DFT results

P63/mmc PdTe(10-10) on Pm-3m BaZrO3(110); r²SCAN+rVV10 with HSE06 band edges (remark: this method failed a lab check: a barrier's change between two metals on one substrate); electron barrier 3.12 eV; hole barrier 1.56 eV
I4<sub>1</sub>/amd TiO<sub>2</sub>(101)/Pmc2<sub>1</sub> AlGaN<sub>2</sub>(100) [wurtzite (11-20)] interface, coincidence cell 2; r²SCAN+rVV10; work of separation 1.33 J/m²; shortest distance across 1.82 Å; interface dipole -0.197 eV